DFT results

Compound	Space group	System	Method	Result
Ti2Pt2PbSi	P-4m2, #115	-	PBEsol on HSE06 bands + spin-orbit coupling	μ_p at 300 K (isotropic average) 81.67 cm2/V·s; basal-plane hole mobility at 300 K 85.62 cm2/V·s; μ_h along c at 300 K 73.77 cm2/V·s
TiSi2C3	P3m1	at 10 GPa	PBEsol on HSE06 bands + spin-orbit coupling	μ_p at 300 K (isotropic average) 133.8 cm2/V·s; μ_h along c at 300 K 114.2 cm2/V·s
half-Heusler NbRuSb	F-43m	-1.2% biaxial strain in the (001) plane	PBEsol on HSE06 bands + spin-orbit coupling	μ_p at 300 K (isotropic average) 120.0 cm2/V·s; mean in-plane hole mobility at 300 K (plane of strain) 107.5 cm2/V·s; hole drift mobility perpendicular to the plane of strain (T = 300 K) 145.0 cm2/V·s
LiNbPtCd	F-43m, #216	-	PBEsol on HSE06 bands + spin-orbit coupling	μ_p at 300 K (isotropic average) 635.4 cm2/V·s